{"formula": "rutile GeO2", "sg": "P42/mnm", "case": "N on O's site next to interstitial H, charge +1, Cs symmetry, atom: the defect's H, with 1 O as neighbours", "xc": "r2SCAN", "distance H···O (to the nearest acceptor that the O-H faces) [Å]": 1.91, "distance O···O (to the nearest acceptor that the O-H faces) [Å]": 2.89, "angle O-H···O (to the nearest acceptor that the O-H faces) [degrees]": 171}
{"formula": "tetragonal SrTiO3", "sg": "I4/mcm", "case": "Na on Sr's site next to interstitial H, charge 0, C1 but nearly Cs symmetry, atom: the defect's H, with 1 O, 1 Na and 1 Sr as neighbours", "xc": "r2SCAN", "remark": "the perfect host has unstable modes in r2SCAN", "distance H···O (to the nearest acceptor that the O-H faces) [Å]": 2.24, "distance O···O (to the nearest acceptor that the O-H faces) [Å]": 2.71, "angle O-H···O (to the nearest acceptor that the O-H faces) [degrees]": 109}